Computed values

Crystal  Case  Method  Remark  Result
aqueous ligand substitution [WCl5(H2O)] + Cl⁻ → [WCl6]⁻ + H2O  -  r2SCAN-D4/SMD//B3LYP-D4 with no outer waters  the same calculation in ωB97M-V/SMD missed its lab check; the method's mean absolute error on like measurements is 8.8 log units; a structure keeps a stray imaginary mode  log₁₀ K_bind (25 °C) 11.6
aqueous-phase ligand exchange [In(C6H4O2)(H2O)4]⁺ + C6H4O2²⁻ → [In(C6H4O2)2(H2O)2]⁻ + 2 H2O  ligand, in any protonation state: catecholate  PBE0-D3(BJ)/SMD//B3LYP-D4 with 12 explicit outer waters  the same calculation in ωB97M-V/SMD missed its lab check; the method's mean absolute error on like measurements is 2.2 log units  log₁₀ K_bind (25 °C) 14.2
aqueous-phase ligand substitution step [Ru(H2O)6]²⁺ + NH2OH ⇄ [Ru(NH2OH)(H2O)5]²⁺ + H2O  ligand, in any protonation state: hydroxylamine  ωB97M-V/SMD//B3LYP-D4 with 12 explicit outer waters  this method missed its lab check; the method's mean absolute error on like measurements is 1.8 log units; a structure keeps a stray imaginary mode  log₁₀ K_bind (25 °C) 9.4; Δ_rG⦵(25 °C) -53.8 kJ mol⁻¹
ligand exchange [In(H2O)6]³⁺ + F⁻ → [InF(H2O)5]²⁺ + H2O in water  -  r2SCAN-D4/SMD//B3LYP-D4 with no outer waters  the same calculation in ωB97M-V/SMD missed its lab check; the method's mean absolute error on like measurements is 8.8 log units  log₁₀ K_bind (25 °C) 22.3
aqueous equilibrium [Au(H2O)2]⁺ + C3H2O4²⁻ ⇌ [Au(C3H3O4)(OH)]⁻ + H2O  ligand, in any protonation state: malonate  PBE0-D3(BJ)/SMD//B3LYP-D4 with no outer waters  the same calculation in ωB97M-V/SMD missed its lab check; the method's mean absolute error on like measurements is 8.8 log units  log₁₀ K_bind (25 °C) 15.6
reaction [Co(H2O)6]²⁺ + C6H5O3⁻ ⇌ [Co(C6H5O3)(H2O)4]⁺ + 2 H2O in aqueous solution  ligand, in any protonation state: maltolate  PBE0-D3(BJ)/SMD//B3LYP-D4 with 12 explicit outer waters  the same calculation in ωB97M-V/SMD missed its lab check; the method's mean absolute error on like measurements is 2.2 log units  log₁₀ K_bind (25 °C) 9.9
aqueous-phase ligand substitution step [Ni(C3H4N2)(H2O)5]²⁺ + C3H4N2 ⇄ [Ni(C3H4N2)2(H2O)4]²⁺ + H2O  ligand, in any protonation state: pyrazole  ωB97M-V/SMD//B3LYP-D4 with 12 explicit outer waters  this method missed its lab check; the method's mean absolute error on like measurements is 1.8 log units  log₁₀ K_bind (25 °C) 2.6; Δ_rG⦵(25 °C) -15.0 kJ mol⁻¹
aqueous complexation of [Ru(H2O)6]³⁺ with the dianion C2O4²⁻ yielding [Ru(C2O4)(H2O)4]⁺ plus 2 H2O  ligand, in any protonation state: oxalate  PBE0-D3(BJ)/SMD//B3LYP-D4 with no outer waters  the same calculation in ωB97M-V/SMD missed its lab check; the method's mean absolute error on like measurements is 8.8 log units  log₁₀ K_bind (25 °C) 27.1